Crystal	Case	Method	Remark	Result
amorphous Ga-Zn oxide (Ga:Zn = 1:5)	Zn atom (bonded to 4 O; 3.80 Å from the defect) at an O vacancy with one H 2.1 Å away (charge -1; as H on metal; the missing O was bonded to 1 Ga and 2 Zn; the metals nearest to the vacant site are Ga at 1.4 Å, Zn at 1.7 Å, Zn at 1.7 Å, Zn at 2.9 Å and Ga at 3.2 Å)	LAK on r2SCAN geometries	such values missed their lab check; a learned potential made the glass; metals trap two of the electrons, and in HSE06 such forms are almost never as stable as charge +1	nuclear quadrupole coupling constant C_Q of ⁶⁷Zn 19.9 MHz
non-crystalline In-Zn oxide of metal composition In:Zn = 1:2	Zn atom (bonded to 4 O at 1.94 to 2.04 Å), pristine, quenched model 3	r2SCAN meta-GGA	such values missed their lab check; a learned potential made the glass	nuclear quadrupole coupling constant C_Q of ⁶⁷Zn 35.2 MHz; EFG asymmetry parameter η 0.12
non-crystalline In-Zn oxide of metal composition In:Zn = 1:5	Zn atom (neighbours O at 1.93, 1.94 and 2.02 Å; H at 1.71 Å; nearest metal Zn at 2.73 Å; 1.71 Å from the defect) at an O vacancy holding one H (charge +1; as H on metal; the missing O was bonded to 4 Zn; nearest metals Zn at 1.9 Å, Zn at 2.0 Å, Zn at 2.1 Å, Zn at 2.1 Å and Zn at 3.5 Å)	LAK on r2SCAN geometries	such values missed their lab check; a learned potential made the glass	nuclear quadrupole coupling constant C_Q of ⁶⁷Zn -16.0 MHz; EFG asymmetry parameter η 0.18